DFT results

[r²SCAN+rVV10] Al2GeSb2 in Pmm2: net magnetic moment = 0.00 μB per atom
[r²SCAN] Ba3YN3 in R3m (remark: the magnetic order is undecided): largest atomic moment = 0.09 μB, magnetisation = 0.01 T, size of the spin polarisation at Fermi level = 68 %
[r²SCANh] Li2PtS3 in P-31m: computed least direct gap = 1.93 eV, density = 5.21 g/cm³, energy above competing phases = 52 meV/atom
[r²SCAN] AlNb2N3 in P63/mmc: bulk modulus = 316 GPa
[r²SCAN] Cr2GeN (112) in Cmcm: surface energy = 1.22 J/m²
[r²SCAN] Nd2ScGe2 in P4/mbm (remark: 4f moments left out): net magnetic moment = 0.11 μB per atom
[r²SCAN+rVV10] Ti3Sb4 in C2/m, nonmagnetic calculation: density = 6.80 g/cm³, cohesive energy = 4.13 eV/atom, states at Fermi level = 0.843 per eV per atom
[r²SCAN+rVV10] BiFeInTe4 in Pc: formation energy = -0.24 eV per atom
[r²SCAN] Zr4Ta2Mn7 in R-3m: bulk modulus = 98 GPa
[r²SCAN+U] Y2NiSiO6 in P21/c (remark: the magnetic order is undecided): net magnetic moment = 0.00 μB per atom
[r²SCAN] TiAg4 in I4/m, (301) surface: surface energy = 1.36 J/m²
[r²SCAN] Hf4Mo3Mn5 in P-6m2: volume = 16.8 Å³ per atom
[r²SCAN+U] Ni2Al6O11 in P-1: density = 4.29 g/cm³, energy above competing phases = 24 meV/atom
[r²SCAN+rVV10] Zn4HfN4 in C2/c: computed band gap = 1.38 eV
[r²SCAN] Sc2Si in Pnma: density = 3.19 g/cm³, energy above competing phases = 58 meV/atom, cohesive energy = 4.90 eV/atom, states at Fermi level = 0.45 per eV per atom
[PET-OMat, harmonic, on a structure that the potential relaxed and DFT didn't] MnScTiO5 in P212121: lowest optical phonon at Γ (negative if imaginary) by a learned potential = 65 cm⁻¹, highest phonon at Γ without the LO shift by a learned potential = 758 cm⁻¹, lowest phonon among the waves that double the cell (negative if imaginary) by a learned potential = -13 cm⁻¹, top of the phonon spectrum by a learned potential = 843 cm⁻¹